clean Si(111)-(2×2) adatom reconstruction, reaction AsH3(g) → AsH2* + H* (dissociative adsorption; AsH2 goes to the Si adatom and H to the Si rest atom) at an adatom and the nearest rest atom (bare Si and bare Si), surface cell area 1.54 nm²; transition-state theory on r2SCAN+rVV10 (remark: this method missed its lab check on barriers); log10(rate/s⁻¹) per free site from the gas at 1 Torr, 400 °C 3.5; log10(rate/s⁻¹) per free site from the gas at 1 Torr, 600 °C 3.2; log10(rate/s⁻¹) per free site from the gas at 1 Torr, 800 °C 3.1; log10(rate/s⁻¹) per free site from the gas at 1 Torr, 1000 °C 3.0
α-cristobalite SiO2(101), θ(F) = 4.9 nm⁻², etch step (*O)SiF3 + CH3F(g) → *OCH3 + SiF4(g) (CH3F breaking the last Si-O back bond; once the site has reacted with 2 HF), surface unit cell of 1.63 nm²; transition-state theory on ωB97M-V//r2SCAN+rVV10 with a CCSD(T) cluster correction (remark: r2SCAN+rVV10 missed its lab check on barriers); log10(rate/s⁻¹) per free site, from the gas at 1 Torr and 25 °C -43.3; log10(rate/s⁻¹) per free site, from the gas at 1 Torr and 250 °C -24.2; log10(rate/s⁻¹) per free site, from the gas at 1 Torr and 600 °C -13.8; log10 of the surface reaction rate constant in s⁻¹ at 25 °C, from the adsorbed state -38.9; log10 of the surface reaction rate constant in s⁻¹ at 250 °C, from the adsorbed state -17.3; log10 of the surface reaction rate constant in s⁻¹ at 600 °C, from the adsorbed state -5.8
otherwise H-covered Si(110), reaction SiH3CH3(g) → SiH2CH3* + H* (dissociative adsorption) at two bonded surface atoms (bare Ge and bare Ge), 1.25 nm² cell; transition-state theory on HSE06-D3(BJ)//r2SCAN+rVV10 with a CCSD(T) cluster correction (remark: r2SCAN+rVV10 missed its lab check on barriers); log10(rate/s⁻¹) per free site from the gas at 1 Torr, 400 °C -1.4; log10(rate/s⁻¹) per free site from the gas at 1 Torr, 600 °C -0.6; log10(rate/s⁻¹) per free site from the gas at 1 Torr, 800 °C -0.1; log10(rate/s⁻¹) per free site from the gas at 1 Torr, 1000 °C 0.3; log10 of the surface reaction rate constant in s⁻¹, starting from the adsorbed state, at 400 °C 6.1; log10 of the surface reaction rate constant in s⁻¹, starting from the adsorbed state, at 600 °C 7.5
Si3N4 (amorphous, surface NH2: 4.3 nm⁻², surface NH: 4.3 nm⁻²), etch step (*N)2(*NH)SiF + H2O(g) → (*N)(*NH)SiF(OH) + *NH (H2O breaking the Si-N back bond (to *N)), attack on the 1.82 Å bond of the Si with pre-reaction bonds to F (1.61 Å) and N (1.70, 1.78, 1.82 Å), in a cell of 1.16 nm²; transition-state theory on HSE06-D3(BJ)//r2SCAN+rVV10 (remark: r2SCAN+rVV10 missed its lab check on barriers; its edge-sharing tetrahedra may be unusually reactive; one patch of a glass that a learned potential made; one site of one small amorphous model; the surface is metastable, as it has a lower form); log10(r/s⁻¹) for barrier crossing per vacant site from the gas at 1 Torr and 250 °C -6.3; log10(r/s⁻¹) for barrier crossing per vacant site from the gas at 1 Torr and 600 °C -3.2; log10 k (k in s⁻¹, reaction from the adsorbed state, 25 °C) -12.9; log10 k (k in s⁻¹, reaction from the adsorbed state, 250 °C) -2.5; log10 k (k in s⁻¹, reaction from the adsorbed state, 600 °C) 3.0